Computed values

Compound; Space group; System; Theory; Result
monoclinic TiCr2Te2Se2; Cm; 1 + 1 superlattice; r2SCAN; "mean distance from Te to its 4 nearest neighbours 2.767 Å; mean distance from Se to its 4 nearest neighbours 2.621 Å"
monoclinic Pt2Ge2TeSe; P21; 4 + 4 superlattice; HSE06; "mean distance from Te to its 4 nearest neighbours 2.635 Å; mean distance from Se to its 4 nearest neighbours 2.568 Å"
MgZn3Hg2Te2Se4; Cm; -; HSE06; mean distance from Te to its 4 nearest neighbours 2.719 Å